| Formula | Symmetry | Theory | Directionally averaged hole effective mass (harmonic mean) [m_0] |
|---|---|---|---|
| HfTi2SiO8 | Pmmn | TPSS | 2.107 |